Calculated properties

## gas-phase dissociative ionization e⁻ + InMe2(iPr) → InMe2⁺ + iPr + 2 e⁻
ωB97M-V//ωB97X-D3(BJ) results
remark: not checked against measurements
thermochemical threshold at 0 K: 8.11 eV

## the gas-phase dissociative ionization e⁻ + AsOF → AsF + O⁺ + 2 e⁻
B2GP-PLYP-D3(BJ)//ωB97X-D3(BJ) results
remark: not checked against measurements
thermochemical threshold at 0 K: 19.16 eV